## Eu2HF3 [Pmn21]
the free ion's multiplets results
effective paramagnetic moment μ$_{eff}$ of the isolated f-electron ion at room temperature: 7.9 μB

## perovskite CaMoO$_3$
r2SCAN+U results
density ρ: 5.10 g/cm³
expt.: density = 5.171 g/cm³ (perovskite type, X-ray cell volume)

## K$_2$CoMnO$_4$ [I-4, No. 82]
r2SCAN+U results
formation enthalpy: -1.6 eV per atom

## RuTa$_2$N$_2$ [I4/mmm, No. 139]
r2SCAN results
volume per atom: 11 Å³ per atom

## GdBeSi [P6$_3$/mmc, No. 194]
r2SCAN results
compression modulus: 95 GPa

## Mn$_2$CrI$_4$Br$_3$ [R-3m, No. 166], transition: Curie
r2SCAN+rVV10 fit to orders, Monte Carlo results
Curie temperature from energy mapping: 171 K

## KAgSe [P6$_3$/mmc, No. 194]
HSE06 results
computed minimum direct band gap: 1.13 eV

## thorium silicate [I4$_1$/amd, No. 141], temperature: 1200
PET-MAD corrected by r2SCAN, by classical dynamics results
average linear CTE (300–1200 K, MD with a DFT-corrected MLIP): 4.5 10⁻⁶/K

## Na$_5$BiO$_5$ [C2/m, No. 12]
HSE06 results
computed energy gap: 2.5 eV

## cubic barium stannate [Pm-3m, No. 221]
r2SCANh results
computed minimum direct band gap: 3.00 eV
density ρ: 7.23 g/cm³
formation energy with respect to competing phases: -38 meV per atom
expt.: smallest direct gap = 3.5 eV (cubic perovskite, approximate), density = 7.23 g/cm³ (calculated from lattice parameter)

## Ba$_3$FeO$_5$ [Ibam, No. 72]
r2SCAN results
formation enthalpy: -2.5 eV per atom

## Ti4NbOs2Cu [P4/mmm]
r2SCAN results
formation enthalpy: -0.4 eV per atom

## lutetium oxychloride [P4/nmm, No. 129]
r2SCAN results
net magnetization: 0.0 μ_B/atom

## ytterbium(II) fluoride [Fm-3m, No. 225]
PBE results
net magnetization: 0.0 μ_B/atom

## LiAgB$_2$O$_4$ [P-1, No. 2]
r2SCAN+rVV10 results
compression modulus: 66 GPa

## Ba2ZnP2 [Ibam]
DD-RSH-CAM with spin-orbit coupling results
offset of the lowest direct gap above the band gap calculated with DD-RSH-CAM: 0.13 eV